| compound | symmetry | case | functional | remark | result | lab value |
|---|---|---|---|---|---|---|
| FeNi9Zn2 intermetallic | P4/mmm | (001) in-plane biaxial strain of -2% | GAM | - | density of states within about 0.4 eV of the Fermi level 0.998 states/eV per atom; spin polarisation near the Fermi level -56.22 %; largest spin moment on one atom 2.979 μB | - |
| IrO2 | Pa-3 | - | DFT-PBEsol | - | density of states within about 0.4 eV of the Fermi level 0.608 states/eV per atom; shear modulus (Hill average) 153.8 GPa; Young's modulus (Hill average) 399.1 GPa; elastic constant C11 499.7 GPa; elastic constant C12 241.7 GPa; elastic constant C44 173.1 GPa | - |
| Cd4S2Se5Zn3 | R3m | - | DFT-PBEsol | - | density of states within about 0.4 eV of the Fermi level 0.264 states/eV per atom | - |
| MnIr3 intermetallic | Cmcm | - | DFT (LDA) | - | density of states within about 0.4 eV of the Fermi level 0.988 states/eV per atom; largest spin moment on one atom 1.765 μB | - |
| Y10CdAg intermetallic | Pmmm | - | DFT (r2SCAN) | - | density of states within about 0.4 eV of the Fermi level 1.439 states/eV per atom; energy relative to the I4/mmm order -1.172 meV/atom | - |
| hafnium zirconium titanium germanide (HfZr3Ti4Ge4) | Amm2 | (010) biaxial strain, ε∥ = -3.6%, ε⊥ = 0 | DFT (r2SCAN) | - | density of states within about 0.4 eV of the Fermi level 0.842 states/eV per atom; energy relative to the unstrained cell 54.53 meV/atom; mean in-plane stress, positive in tension -14.72 GPa | - |
| WMo10 intermetallic | C2/m | - | DFT (r2SCAN) | - | density of states within about 0.4 eV of the Fermi level 0.589 states/eV per atom | - |
| TaCu2 intermetallic | Fmmm | - | DFT (LDA) | - | density of states within about 0.4 eV of the Fermi level 0.746 states/eV per atom | - |
| hcp Fe | P63/mmc | spins up-up-down | WC | - | density of states within about 0.4 eV of the Fermi level 1.240 states/eV per atom; largest spin moment on one atom 0.194 μB | Fe (γ (fcc)): ordered moment 0.7 μB (for Fe, precipitates in fcc copper, 1.5-4.6 K, neutron diffraction) |
| TiW3S7Te | P3m1 | - | optB86b-vdW | - | density of states within about 0.4 eV of the Fermi level 0.184 states/eV per atom | - |
| Hf3TiRh4Si4 | Cc | - | HSE12 | - | density of states within about 0.4 eV of the Fermi level 0.449 states/eV per atom | - |
| gold tin antimonide (Au2SnSb) | R-3m | - | DFT (LDA) | doubtful: the k-mesh, or the interpolation on it, may be too coarse | density of states within about 0.4 eV of the Fermi level 0.413 states/eV per atom | - |
| TaNb intermetallic | Pmm2 | - | MS1 | - | density of states within about 0.4 eV of the Fermi level 1.354 states/eV per atom; energy relative to the Fd-3m order -0.622 meV/atom | - |
| W7Co6 | R-3m | - | DFT (r2SCAN) | - | density of states within about 0.4 eV of the Fermi level 0.812 states/eV per atom | - |
| TiAl2 intermetallic | I4_1/amd | (001) in-plane biaxial strain of +3% | DFT (r2SCAN) | - | density of states within about 0.4 eV of the Fermi level 0.429 states/eV per atom; energy relative to the unstrained cell 20.01 meV/atom; mean in-plane stress, positive in tension 6.466 GPa | - |
| TaNbPd6 intermetallic | P2_1/m | at a pressure of 4 GPa | DFT-PBEsol | - | density of states within about 0.4 eV of the Fermi level 0.545 states/eV per atom | - |
| Ag3Na3NiO6Zn2 | P31m | - | DFT-PBEsol | doubtful: the average over energy may be far from the value at the Fermi level itself, and can even change the other way | density of states within about 0.4 eV of the Fermi level 0.360 states/eV per atom | - |
| zinc copper oxide (ZnCu3O4) | Pm-3n | - | BEEF-vdW | - | density of states within about 0.4 eV of the Fermi level 0.401 states/eV per atom | - |
| tantalum niobium selenide (TaNbSe) | P4mm | P4mm ordered phase, 54% dissimilar pairs | HSE03 | - | density of states within about 0.4 eV of the Fermi level 0.499 states/eV per atom | - |
| MgZr2Pt9 intermetallic | P4/mmm | (110) in-plane biaxial strain of -1% | DFT (r2SCAN) | - | density of states within about 0.4 eV of the Fermi level 0.503 states/eV per atom; energy relative to the unstrained cell 3.853 meV/atom; mean in-plane stress, positive in tension -3.961 GPa | - |
| Fe6Al5Ga3 intermetallic | Pm | - | hybrid DFT (HSE06) | doubtful: the result may owe much to the strain of another method's geometry | density of states within about 0.4 eV of the Fermi level 0.241 states/eV per atom; spin polarisation near the Fermi level -5.71 % | - |
| LuFeNO | P4/mmm | spins 90° spiral | AM05 | - | density of states within about 0.4 eV of the Fermi level 0.603 states/eV per atom; largest spin moment on one atom 3.325 μB; energy relative to the parallel start -12.76 meV per Fe atom | - |
| Co4SiGe | Pmn21 | - | DFT (LDA) | - | density of states within about 0.4 eV of the Fermi level 1.153 states/eV per atom; spin polarisation near the Fermi level -9.01 %; largest spin moment on one atom 0.327 μB | - |
| zirconium chromium phosphide (ZrCrP) | Pnma | - | HISS | - | density of states within about 0.4 eV of the Fermi level 0.237 states/eV per atom; largest spin moment on one atom 3.508 μB | - |